First-principles data

## CsCl-type CoSi in Pm-3m, (211) surface
r²SCAN results
E_vac − EF: 4.87 eV
observed: CoSi (P213): work function 4.87 eV (polycrystal)

## MnAg3In2 in P-3m1, (01-11) surface
r²SCAN results
E_vac − EF: 4.23 eV

## Ti3Re2AlB4 in P63/mmc, (10-18) surface
r²SCAN results
E_vac − EF: 4.35 eV

## (100) MnSi₂ surface in Cmce, No. 64
r²SCAN results
E_vac − EF: 4.01 eV

## (011̄5) GaO₂V surface in R3̄m, No. 166
r²SCAN results
E_vac − EF: 3.77 eV

## HfFeCo in Imma, (013) surface
r²SCAN results
E_vac − EF: 4.01 eV

## (001) CuHg surface in P4/nmm, No. 129
r²SCAN results
E_vac − EF: 4.31 eV

## Mn2GeTe4 in Pnma, (100) surface
r2SCAN+rVV10 results
E_vac − EF: 5.01 eV

## AlRh2S4 in C2/m, (010) surface
r2SCAN+rVV10 results
E_vac − EF: 5.32 eV

## (001) B₂C₂Ca surface in I4/mcm, No. 140
r²SCAN results
E_vac − EF: 1.30 eV

## (310) AlTcTi₂ surface in Cmcm, No. 63
r²SCAN results
E_vac − EF: 3.50 eV

## (010) Ni₄Y₃ surface in Cmcm, No. 63
r²SCAN results
E_vac − EF: 2.53 eV